DFT results

Task: estimate the HSE06 result for a H–Al defect pair (Hᵢ–Al_Si) in Si₂N₂O (space group Cmc2₁) (charge -1, spin 1/2, about C1 symmetry, nucleus: Si with 1 O at 1.64 Å and 3 N at 1.68 to 1.74 Å, 3.1 Å from the atom with the most spin) (remark: this charge is never the stable one; the isotropic part lacks core polarization).
Answer: isotropic ²⁹Si hyperfine coupling a 1.28 MHz and axial ²⁹Si hyperfine coupling b (A∥ = a + 2b) -0.54 MHz

Q: What does transition-state theory on r2SCAN+rVV10 give for the reaction O-[C3H9Si]* + Hf(NMe2)4 → O-Hf(NMe2)3* + [C3H9Si]NMe2 (Hf(NMe2)4 = tetrakis(dimethylamido)hafnium) at a full inhibitor layer of (diethylamino)trimethylsilane (bound by SiMe3(NEt2) + H* → SiC3H9* + C4H11N; 2.5 per nm²) on OH-terminated amorphous HfO₂ (6.7 OH nm⁻²) (1.19 nm² periodic slab, gas held at 10 Pa) (remark: not checked against measurements; an unconfirmed saddle; one patch of a glass that a learned potential made; other bonds change too; with estimated vibrations)?
A: The log10 of the net rate per site in s⁻¹, ignoring competing reactions (150 °C) is -19.9, the log10 of the net rate per site in s⁻¹, ignoring competing reactions (250 °C) is -17.5 and the log10 of the net rate per site in s⁻¹, ignoring competing reactions (350 °C) is -15.9.

Task: estimate the r2SCAN+rVV10 result for monoclinic (P21/c) HfO2 with Sr on 3.12% of the cation sites and compensating vacancies on 1.56% of the O sites (clamped to the polar phase's (111) plane at -2% biaxial strain, in its own lowest orientation, one quasi-random Hf31SrO63 cell) (remark: the monoclinic phase is strongly distorted).
Answer: effective coordination number of Sr 5.9, mean bond length of Sr 2.401 Å, effective coordination number of Hf 6.3, mean bond length of Hf 2.107 Å, effective coordination number of O 3.2 and mean bond length of O 2.113 Å

Task: estimate the PBEsol result for a (111) superlattice of perovskite SrTiO3 and BaTiO3 (3 and 1 cation planes in turn, stress-free, space group Cm, pseudocubic axes a ≤ b ≤ c, single domain at 0 K and fixed strain) (remark: the same calculation in r2SCAN+rVV10 missed its lab check; functionals disagree over twofold along one direction; the cell is polar, so this may be a frozen ferroelectric's response; its symmetry isn't settled; omits the quantum motion that keeps real SrTiO3 non-polar).
Answer: lowest principal static permittivity 95.0, middle principal static permittivity 194 and highest principal static permittivity 275

Q: What does PBE0-D3(BJ) on a saddle from the learned potential OrbMol-v2 give for the gas-phase insertion pathway from In(CH₃)₃ + SiCl₂ to In(SiCl₂CH₃)(CH₃)₂ (remark: not checked against measurements; DFT didn't confirm this saddle)?
A: The transition-state electronic energy relative to the separated reactants (singlet path) is -24.3 kJ/mol.

Q: What does r2SCAN + a Boltzmann size-effect model give for D88 Ti₅Si₃ ((112̄0) single crystal, in-plane transport perpendicular to [0001], fully diffuse surface scattering (p = 0)) (remark: not checked against measurements; its bulk resistivity comes from a calculation that missed its lab check)?
A: The thin-film resistivity at 295 K (5 nm thick) is 84.0 μΩ cm, the thin-film resistivity at 295 K (10 nm thick) is 72.1 μΩ cm and the thin-film resistivity at 295 K (20 nm thick) is 66.1 μΩ cm.

Q: What does PBE0-D3(BJ)//ωB97X-D3(BJ) give for gaseous GeH2Et (name: ethyldihydridogermanium) (remark: not checked against measurements)?
A: The vertical ionization energy is 7.98 eV, the adiabatic ionization energy is 7.19 eV, the vertical electron affinity is 0.75 eV, the adiabatic electron affinity is 1.39 eV and the anion vertical detachment energy is 1.86 eV.

Task: estimate the PBEsol result for w-AlN:In with In at 50% of cation sites (single-domain, fully relaxed Al₂₄In₂₄N₄₈ supercell, one special quasi-random structure) (remark: not checked against measurements).
Answer: piezoelectric constant e33 1.28 C/m², piezoelectric constant e31 -0.59 C/m², piezoelectric constant e15 -0.40 C/m² and piezoelectric constant e31,f of a clamped film -1.03 C/m²

Q: What does PW6B95-D3(BJ)//ωB97X-D3(BJ) give for the reactant complex of the gas-phase ligand exchange Ir(acac)(CO)2 + BH3 → IrH(CO)2 + BH2OC(CH3)(CHC(CH3)(O)) (singlet; acac: acetylacetonate) (remark: not checked against measurements)?
A: The enthalpy at 298 K relative to the separated reactants is -56.5 kJ/mol.

Q: What does r2SCAN+rVV10//rev-vdW-DF2 give for Mo(C₆H₆)₂ on Mo(110) with 11.4 preadsorbed O atoms per nm² (supercell area of 1.75 nm²) (remark: the same calculation in rev-vdW-DF2 missed its lab check on clean surfaces; includes a transfer of charge that depends on the cell, and is probably overstated; the layer has a lower arrangement that the search missed; it binds differently on the clean surface)?
A: The change in adsorption energy from the clean surface (positive if weaker) is 0.15 eV.

Task: estimate the optB88-vdW//r2SCAN+rVV10 result for the reaction [C2H5O]* + Hf(NMe2)4 → NMe2* + [C2H5O]Hf(NMe2)3 (Hf(NMe2)4 = tetrakis(dimethylamido)hafnium) at a full inhibitor layer of ethanol (bound by EtOH + OH* → C2H5O* + H2O; 5.6 per nm²) on Cu2O(100) with 5.6 bridging OH per nm² (a model of copper's native oxide) (1.43 nm² cell) (remark: not checked against measurements; in the adsorbed product the ligand only bridges to the surface).
Answer: reaction energy (from the separated reactants to the adsorbed products) 1.14 eV

Q: What does PBEsol ΔSCF on r2SCAN geometries give for an O atom (bonded to 1 Ti at 2.08 Å and 3 Hf at 2.19 to 2.25 Å; 2.8 Å from the defect's centre; 2.1 Å into the monoclinic HfO2(010) from the electrode's outer plane) at an O vacancy (2.0 Å into the monoclinic HfO2(010) from the electrode's outer plane) in a stack of monoclinic HfO₂(010) sandwiched between TiN(001) electrodes with an excess of 3.7 O atoms/nm² (remark: atoms' shifts narrowly missed their lab check; one small model of the interface; includes a wider rearrangement of the stack; atoms move off their sites; the defect has rebonded away from its first site; the shift's zero is unsure by a few tenths of an eV)?
A: The core-level O 1s binding-energy shift (relative to the mean line 3 to 5.5 Å from the metal in the monoclinic HfO2(010) without the defect) is -0.14 eV, the initial-state part of the O 1s shift (relative to the mean line 3 to 5.5 Å from the metal in the monoclinic HfO2(010) without the defect) is 0.25 eV and the final-state (screening) part of the O 1s shift (relative to the mean line 3 to 5.5 Å from the metal in the monoclinic HfO2(010) without the defect) is -0.39 eV.

Task: estimate the r2SCAN+rVV10 on rescaled PBEsol geometries result for the (112̄6) face of Co (space group P6₃/mmc) (vicinal to (0001), no surface reconstruction) (remark: not checked against measurements).
Answer: surface energy 2.96 J/m2
Measurements on Co (Fm-3m) find a mean surface energy of 1.95 J/m² (solid at melting point).

Q: What does r²SCAN give for interstitial H (charge 0; as H on metal; nearest metals Ga at 1.8 Å, Ga at 2.3 Å, Ga at 2.7 Å, Ga at 3.0 Å and Ga at 3.0 Å) in amorphous Ga2O3 (remark: not checked against measurements; a learned potential made the glass; this form is never the stable one in HSE06)?
A: The standard deviation of the whole ESR pattern from In, Ga and H hyperfine splittings is 16.8 mT, the standard deviation of the whole ESR pattern from In, Ga and H hyperfine splittings (without the nucleus that adds most) is 4.6 mT and the participation ratio of the spin (as a share of a cell of about 180 atoms) is 0.018.

Q: What does HSE06 give for auricupride (Cu₃Au) (remark: not checked against measurements)?
A: The product ρλ of resistivity and mean free path (constant mean free path) is 9.49 ×10⁻¹⁶ Ω m².

Task: estimate the r2SCAN + Boltzmann transport with a constant mean free path result for PdBi (space group Cmc2₁) (r²SCAN meta-GGA geometry, axes labelled c, a, b from longest to shortest) (remark: this method missed its lab check; the bands' parts of the mean Hall coefficient nearly cancel, so unequal scattering could change even its sign).
Answer: apparent carrier density from the size of the mean Hall coefficient at 295 K 5.58 ×10²² cm⁻³ and Hall mobility at 295 K per nm of mean free path 0.757 cm²/(V s)

Task: estimate the r2SCAN+rVV10 result for a surface Ru atom (bonded to 2 H and 9 Ru; level with the adsorbate-free surface's top heavy atom) beside intact adsorbed Hf(NMe2)4 on Ru(0001) surface with a monolayer of hydrogen adsorbed at fcc hollow sites (surface coverage 0.99 nm⁻²) (remark: partly dissociated, with a bond stretched by over 18%; a bond of the surface opens).
Answer: shortest bond length Ru-H 1.88 Å, longest bond length Ru-H 1.89 Å, shortest bond length Ru-Ru 2.59 Å and longest bond length Ru-Ru 2.72 Å

Task: estimate the RPBE//r2SCAN+rVV10 result for the reaction Ni* + 2 Cl* + CH3COOH(g) → Ni vacancy + NiCl(CH3COO)(g) + HCl(g) at a top Ni atom (originally bonded to 5 Cl) on (101̄4) surface of NiCl₂ (1.44 nm² supercell) (remark: r2SCAN+rVV10 missed its lab check on which materials etch).
Answer: overall reaction energy per atom removed 1.78 eV

Task: estimate the r2SCAN+rVV10 result for a freestanding (110)-oriented ZrO₂ thin film 8 cation layers thick, cut from the ferroelectric orthorhombic Pca2_1 phase (polar axis ∥ c, double-sided HF adsorption at 1 per 37 Å² per face) (remark: the same calculation in HSE06 missed its lab check; sensitive to the arrangement of H; the k-mesh can miss a band edge).
Answer: ionisation energy (from the bulk band edge, mean of both faces) 7.53 eV

Q: What does RPBE//rev-vdW-DF2 give for CuCl adsorbed on Al-terminated θ-CuAl2(001) precovered with 2.7 Al per nm² (supercell area of 1.46 nm²) (remark: the same calculation in rev-vdW-DF2 missed its lab check on clean surfaces; the surface itself rearranges; an adsorbed state may be short-lived)?
A: The adsorption energy (negative if bound) is -3.24 eV.

Q: What does B2GP-PLYP-D3(BJ)//ωB97X-D3(BJ) give for the gas-phase dissociative ionization e⁻ + SnH(NH2)3 → Sn(NH2)3 + H⁺ + 2 e⁻ (remark: not checked against measurements)?
A: The thermochemical threshold energy at 0 K is 16.46 eV.

Q: What does harmonic transition-state theory on rev-vdW-DF2 give for *PF₂ → *PF + *F on CoSi₂(111) (Si-terminated) (remark: this method missed its lab check on barriers)?
A: The log10 of the forward rate constant in s⁻¹ (200 °C) is 7.5, the log10 of the forward rate constant in s⁻¹ (300 °C) is 8.5, the log10 of the forward rate constant in s⁻¹ (400 °C) is 9.2 and the log10 of the backward rate constant in s⁻¹ (300 °C, per site at unit coverages) is 1.9.

Q: What does r2SCAN on r2SCAN+rVV10 geometries give for a surface O atom (bonded to 2 Al, and to Si of the adsorbate; 0.1 Å above the adsorbate-free surface's top heavy atom) beside reacted SiH2Cl2 (split into SiH2 (on O) and 2 × Cl (on Al)) on bare α-Al2O3(0001) (coverage 0.73 per nm²) (remark: other products may be lower)?
A: The Bader charge of O (ground state) is -1.68 e and the Bader charge of O (with the core hole, counting its charge) is -0.97 e.

Q: What does LDA give for gallium- and phosphorus-doped TiO₂ anatase (1 Ga and 1 P in place of titanium in 16 formula units) (lowest-energy config. found, stress = 0, SG P1, ideal anatase axes, a ≤ b, single domain, const. strain, T = 0 K) (remark: the same calculation in r2SCAN+rVV10 missed its lab check; the cell is polar, so this may be a frozen ferroelectric's response)?
A: The permittivity between fields of ±1 MV/cm (along b) is 42.3, the polarization induced by 1 MV/cm (along b, in the stiffer sense) is 3.64 μC/cm², the energy density stored at 1 MV/cm (along b, in the stiffer sense) is 1.81 J/cm³, the polarization induced by 1 MV/cm (along b, in the softer sense) is 3.67 μC/cm² and the energy density stored at 1 MV/cm (along b, in the softer sense) is 1.83 J/cm³.